When H⁺ release in aqueous medium ([Sb(OH)$_3$] + H$_2$O ⇄ [Sb(OH)$_4$]⁻ + H⁺) is calculated with PBE0-D3(BJ)/SMD//B3LYP-D4 with 12 explicit outer waters (remark: the same calculation in ωB97M-V/SMD missed its lab check; the method's mean absolute error on like measurements is 2.2 log units), the −log K$_a$ at 25 °C is 12.2.
When the aqueous equilibrium C4H16N3³⁺ ⇌ C4H15N3²⁺ + H⁺ (ligand, in any protonation state: diethylenetriamine) is calculated with PBE0-D3(BJ)/SMD//B3LYP-D4 with 12 explicit outer waters (remark: the method's mean absolute error on like measurements is 1.6 log units), the −log K$_a$ at 25 °C is 4.5.
We ran r2SCAN-D4/SMD//B3LYP-D4 with no outer waters and a literature proton hydration energy on H⁺ release from aqueous [VOCl(H$_2$O)$_4$]⁺ with elimination of H$_2$O to form dissolved [VOCl(OH)(H$_2$O)$_2$] (remark: the same calculation in ωB97M-V/SMD missed its lab check; the method's mean absolute error on like measurements is 4.0 log units) and found that its −log K$_a$ at 25 °C is 0.4.
We ran ωB97M-V/SMD//B3LYP-D4 with 12 explicit outer waters on the reaction [Cd(C$_6$H$_5$N$_3$)(H$_2$O)$_5$]²⁺ ⇌ [Cd(C$_6$H$_4$N$_3$)(H$_2$O)$_5$]⁺ + H⁺ in aqueous solution (ligand, in any protonation state: benzotriazole) (remark: this method missed its lab check; the method's mean absolute error on like measurements is 1.6 log units) and found that its −log K$_a$ at 25 °C is 6.5 and its standard Gibbs free energy of reaction at 25 °C is 36.9 kJ mol⁻¹.
We ran ωB97M-V/SMD//B3LYP-D4 with no outer waters and a literature proton hydration energy on the reaction [WO$_3$(H$_3$SiO$_4$)]⁻(aq) ⇌ [WO$_3$(H$_2$SiO$_4$)]²⁻(aq) + H⁺(aq) (ligand, in any protonation state: silicate) (remark: this method missed its lab check; the method's mean absolute error on like measurements is 4.1 log units) and found that its −log K$_a$ at 25 °C is 12.7 and its standard Gibbs free energy of reaction at 25 °C is 72.7 kJ mol⁻¹.
When the loss of H⁺ from [Fe(OH)$_2$(H$_2$O)$_4$]⁺ to give [Fe(OH)$_3$(H$_2$O)$_3$] in water is calculated with PBE0-D3(BJ)/SMD//B3LYP-D4 with 12 explicit outer waters (remark: the same calculation in ωB97M-V/SMD missed its lab check; the method's mean absolute error on like measurements is 2.2 log units), the −log K$_a$ at 25 °C is 5.9.
We ran ωB97M-V/SMD//B3LYP-D4 with 12 explicit outer waters plus a DLPNO-CCSD(T) correction found without them on the aqueous equilibrium [Sb(OH)(H2O)4]²⁺ ⇌ [Sb(OH)2(H2O)2]⁺ + H2O + H⁺ (remark: the same calculation in ωB97M-V/SMD missed its lab check; the method's mean absolute error on like measurements is 1.9 log units) and found that its −log K$_a$ at 25 °C is -5.3.
When the aqueous equilibrium C4H6O4 ⇌ C4H5O4⁻ + H⁺ (ligand, in any protonation state: succinate) is calculated with DLPNO-CCSD(T)/CBS//B3LYP-D4 plus ωB97M-V/SMD solvation with no outer waters and a literature proton hydration energy (remark: the same calculation in ωB97M-V/SMD missed its lab check; the method's mean absolute error on like measurements is 3.2 log units), the −log K$_a$ at 25 °C is 8.1.